Calculated properties

compound & space group & case & method & remark & result \\
\hline
GaN (10-10) surface, otherwise clean & - & reaction Ga(CH3)2* → GaCH3* + CH3* (decomposition of an adsorbed fragment; the group's CH3 moves to a surface Ga atom that is three or more bonds from its site, and its Ga atom bonds to a surface N atom that is two bonds from its site) at two bonded surface atoms (Ga-H and N-Ga(CH3)2), 1.32 nm² supercell & HSE06-D3(BJ)//r²SCAN+rVV10 & r2SCAN+rVV10 missed its lab check on barriers & ΔE‡ 0.19 eV; activation energy of the reverse reaction 0.36 eV \\
β-Ga2O3 & C2/m & S on O's site next to interstitial H, charge +1, at a 3-fold site of O, C1 symmetry, local vibrational mode: the highest of 2, mainly a stretch of O-H & r2SCAN & the structure may be metastable in r2SCAN; rough, as the stretch pulls hard on its neighbours & wave number within the harmonic approximation 3451 1/cm; harmonic LVM frequency ω after D-for-H substitution at the defect 2510 1/cm; harmonic vibrational frequency with ¹⁸O substituted for ¹⁶O at an O site 0.98 Å from the defect H atom 3441 1/cm \\
As_2O≡Ga• centre near the interface of Al2O3 on Ga-terminated GaAs(001) & - & 0.8 Å into the GaAs from interface 1, the upper cation-terminated (001) face of GaAs against Al2O3, total charge 0, reaction: Ga• + H2O → Ga-OH + H & RPBE & one path at one site in one model; the released atom ends up bonded, not free; an end point may not be fully relaxed; the products have a lower arrangement; not checked against measurements & final-state energy on the reaction path, measured from the unreacted neutral dangling bond and isolated H2O 0.86 eV \\
one Li atom on defect-free freestanding single-layer 1H-NbS2 & - & - & RPBE on rev-vdW-DF2 geometries & not checked against measurements & trans-sheet penetration energy barrier measured from the as-landed position 4.26 eV \\
reduced-density amorphous InGaZnO4 (ρ = 4.75 g cm⁻³) & - & Zn atom (bonded to 4 O at 1.91 to 2.11 Å), sample 7, generated by quenching, no defect introduced & r2SCAN & such values missed their lab check; a learned potential made the glass & ⁶⁷Zn C_Q 21.0 MHz; asymmetry parameter of the nuclear quadrupole interaction 0.76 \\
bare TiN(100) surface & - & reaction SiMe2(nBu)(NMe2) → C8H20NSi* + H* (by C-H scission, with the H going to the surface's N; SiMe2(nBu)(NMe2) = butyl(dimethylamino)dimethylsilane), 1.16 nm² supercell, gas pressure 10 Pa & transition-state theory on optB88-vdW//r²SCAN+rVV10 & r2SCAN+rVV10 missed its lab check on sticking probabilities; crowded by its periodic images; with estimated vibrations & decadic logarithm of the rate coefficient in s⁻¹ for reaction out of the adsorbed state at 250 °C 1.9 \\
EtSH adsorbed on amorphous Si2N2O with 1.7 NH2, 3.4 OH and 3.4 NH per nm² & - & molecular adsorption, coverage 0.85 nm⁻² & ωB97M-V//r²SCAN+rVV10 & not checked against measurements; one small patch, and a learned potential made the glass; the surface is metastable, as it has a lower form & electronic adsorption energy ΔE_ads, exothermic negative -0.55 eV \\
Cu(C2H4)⁺ + Cl + 2e⁻ channel in electron ionization of gaseous CuCl(C2H4) & - & - & B2GP-PLYP-D3(BJ)//ωB97X-D3(BJ) & not checked against measurements & 0 K thermochemical limit for the reaction 11.05 eV \\
formation of the CO⁺/Ni(C2H4)⁻ ion pair in electron collisions with free Ni(C2H4)(CO) molecules & - & - & B2GP-PLYP-D3(BJ)//ωB97X-D3(BJ) & not checked against measurements; the double hybrid and the other functionals disagree & 0 K thermochemical limit for the reaction 16.67 eV \\
the reaction MoCp(CO)* → Mo(Cp)* + CO* on Mo(110) & - & - & harmonic transition-state theory on optB88-vdW//rev-vdW-DF2 & the same calculation in rev-vdW-DF2 missed its lab check on barriers; close to its periodic image, so may depend on the cell's size & log10 of the forward rate constant in s⁻¹ at 200 °C 3.8; log10 of the forward rate constant in s⁻¹ at 300 °C 5.7; log10 of the forward rate constant in s⁻¹ at 400 °C 7.0 \\
*CH3C(O)CHO → *CH3C(CH)O + *O over Cu(111) & - & - & harmonic transition-state theory on RPBE//rev-vdW-DF2 & - & base-10 logarithm of the per-site reverse rate constant in s⁻¹ at 300 °C and unit coverages 3.0; log10 of the reaction probability per incident gas molecule at 300 °C -19.3 \\
vacuum-separated ZrO2 (011) slab containing 8 cation planes and constructed from the antipolar orthorhombic structure (space group Pbca) & - & indices for (a, b, c) = (10.1, 5.3, 5.1) Å, 3 H2O(ads) per 74 Å² on each side & r²SCAN on r²SCAN+rVV10 geometries & not checked against measurements; sensitive to the arrangement of H & absolute vacuum-level difference between the two surfaces 0.03 eV \\
a 5-layer stack of BN in Ab Bc Cb Bc Ab stacking & - & sites lettered from the bottom, anions in capitals & r²SCAN+rVV10 & not checked against measurements & valence-band maximum (VBM) at K vs. vacuum above the slab -6.093 eV; proportion of the valence-band-edge state localised in layer 1 from the bottom 50 %; proportion of the valence-band-edge state localised in layer 2 from the bottom 0.00 %; proportion of the valence-band-edge state localised in layer 3 from the bottom 0.00 %; proportion of the valence-band-edge state localised in layer 4 from the bottom 0.00 %; proportion of the valence-band-edge state localised in layer 5 from the bottom 50 % \\
bare (0001)-oriented α-Al2O3 substrate & - & ordered monolayer of the alcohol C18H38O (R-OH → RO* + H*, R = octadecyl, H* on a surface anion), 3.41 × 10¹⁴ molecules/cm², 2 per cell & rev-vdW-DF2 & this kind of calculation missed its lab check & d_SAM (top uncoated-surface atom to top adsorbate atom, excl. H) 15.1 Å \\
C (carbon) & Fd-3m & Hf on a lattice site, N_defect = 1E+20 cm-3, zero defect charge & HSE06 (partly with r²SCAN force constants) + T-matrix and Boltzmann transport & the same calculation in r2SCAN missed its lab check; from a small supercell, whose images affect the defect strongly & 200 K lattice thermal conductivity 439 W/(m K); 400 K lattice thermal conductivity 375 W/(m K); 600 K lattice thermal conductivity 360 W/(m K) \\
Si-N bond breaking by H2O (H3PO4-assisted, aqueous, Si3N4 cluster model Si(NH2)3-NH2) & - & associative pathway, 3 additional explicit waters, etchant concentration 1 mol/L & LC-ωPBE-D3(BJ)/SMD//B3LYP-D4 & this method missed its lab check; in ωB97M-V/SMD it lies below a neighboring minimum, so is no barrier from that side & Gibbs free energy change at 25 °C from the separated reactants to the third transition state (2 H transfers) -29.0 kJ mol⁻¹ \\